## CrRh2Pb (I4/mmm), +2% biaxial strain in the (001) plane
DFT-LDA results
density of states within about 0.4 eV of the Fermi level: 0.785 states/eV per atom
largest spin moment on one atom: 2.747 μB